At the vdW-DF2 level, Mg3InGe8 (space group R-3m) shows a DOS within ~0.4 eV of EF of 0.309 states/eV per atom. At the rVV10 level, Re₂Se₃Te (space group No. 187) shows a DOS within ~0.4 eV of EF of 0.925 states/eV per atom, a stiffness matrix element C11 of 54.30 GPa, a stiffness matrix element C12 of 65.23 GPa, a stiffness matrix element C13 of 19.65 GPa, a stiffness matrix element C33 of 55.57 GPa and a stiffness matrix element C44 of 14.37 GPa. At the HSE06+D3(BJ) level, CdNSe3 (space group R-3) shows a DOS within ~0.4 eV of EF of 0.143 states/eV per atom. At the optPBE-vdW level, Sn₇Si₅C₂ (space group No. 160) shows a DOS within ~0.4 eV of EF of 0.319 states/eV per atom. According to HLE17, ZrRuSi (space group No. 62) has a DOS within ~0.4 eV of EF of 0.569 states/eV per atom. According to OFR2, W4Si3C (space group Fmm2) has a DOS within ~0.4 eV of EF of 0.347 states/eV per atom and an energy of mixing ΔE_mix (reference states: WC and WSi, both in space group P6̄m2) of 253.1 meV atom⁻¹. Experimentally, Fe3O4 (Fd-3m) at ambient pressure has an ordered moment of 3.82 μB (single crystal, for Fe, 298 K, A (tetrahedral) site, 1.2% Ti, room temperature uncertain). At the SOGGA11 level, Fe₃O₄ (iron(II,III) oxide) (space group No. 227) (under 5 GPa) shows a DOS within ~0.4 eV of EF of 0.905 states/eV per atom, a spin polarisation in the vicinity of the Fermi level of -91.61 % and a maximum spin magnetic moment on a single atom of 3.429 Bohr magnetons. According to GGA-PBEsol, Ag₄Al₃ (space group No. 71) has a DOS within ~0.4 eV of EF of 0.258 states/eV per atom. At the HSE06 level, PdPtTe₂ (space group No. 12) shows a DOS within ~0.4 eV of EF of 0.395 states/eV per atom and an energy of mixing ΔE_mix (reference states: PdTe and PtTe, both in space group P63/mmc) of -30.32 meV atom⁻¹. At the HSE06 level, W2IrRh5 (space group Amm2) shows a DOS within ~0.4 eV of EF of 0.521 states/eV per atom, a highest phonon frequency at q = 0 for the cell used in the calculation of 253.9 cm⁻¹ and an energy of mixing ΔE_mix (reference states: WIr₃ and WRh₃, both in space group P63/mmc) of -4.265 meV atom⁻¹. At the HSEsol+SOC level, La₃AsPSe (space group No. 15) shows a DOS within ~0.4 eV of EF of 0.269 states/eV per atom and an energy of mixing ΔE_mix (reference states: La₃As₂Se and La₃P₂Se, both in space group Immm) of 1.697 meV atom⁻¹. According to optB88-vdW, NiPTe (space group P3m1) has a DOS within ~0.4 eV of EF of 0.459 states/eV per atom. According to rev-vdW-DF2, Ta10CoIr (space group C2/m) has a DOS within ~0.4 eV of EF of 0.770 states/eV per atom, a spin polarisation in the vicinity of the Fermi level of 2.42 % and a maximum spin magnetic moment on a single atom of 0.683 Bohr magnetons. At the optB86b-vdW level, Al2Co (space group P4/mmm) shows a DOS within ~0.4 eV of EF of 0.447 states/eV per atom. At the GGA-PBEsol level, Ta₂Nb₂Ru (space group No. 139) (remark: doubtful: it relaxed to a cell whose proportions differ from the given one's by over 8%) shows a DOS within ~0.4 eV of EF of 0.623 states/eV per atom. According to HISS, LuScB₄ (space group No. 47) has a DOS within ~0.4 eV of EF of 0.208 states/eV per atom and an energy of mixing ΔE_mix (reference states: ScB₂ and LuB₂, both in space group P6/mmm) of 11.38 meV atom⁻¹.